Calculated properties

crystal  system  functional  remark  energy barrier for migration in three dimensions [eV]
alumina  diffusion of interstitial C, corundum, -2 charge state  CCSD(T) embedded in RPA+  this method missed its lab check  2.20